First-principles data

formula; space group; functional; result
Sn2As2Te5; P-3m1; r2SCAN+rVV10; net magnetic moment 0.0 μB/atom
ordered Hf0.5Zr1.5C; P-3m1; r2SCAN; bulk modulus 124 GPa